{"compound": "cubic CaF₂", "space_group": "Fm3̄m", "system": "-1% biaxial strain in the (001) plane", "method": "PBE", "remark": "doubtful: it includes the strain energy of another functional's geometry", "strain energy per atom [meV/atom]": 6.191}